DFT results

| formula | space group | case | functional | calculated band gap [eV] |
|---|---|---|---|---|
| Pb2W | P6222, no. 180 | under biaxial strain of +2% in the (0001) plane | DFT (PBEsol) | 0.00 |